Computed values

Crystal, Space group, Case, Method, Volume [Å³/atom]
SnSeS, P1, +0.5% biaxial strain in the (001) plane, DFT (LDA), 23
trigonal HgZnO2, P3m1, -, DFT-PBE, 15
WSiC2, P3m1, -, SevenNet-0 (machine-learned potential), 12
hexagonal Ta2NbCN2, P-6m2, -, DFT-PBEsol, 11